First-principles data

When Ni$_3$PdCu$_2$Sn$_2$ [Pn$\bar{3}$m] is calculated with SCAN+rVV10 (remark: doubtful: it includes the strain energy of another functional's geometry), the ΔE$_{mix}$ vs. Fm$\bar{3}$m Ni$_2$CuSn and Fm$\bar{3}$m Pd$_2$CuSn is 38.26 meV per atom.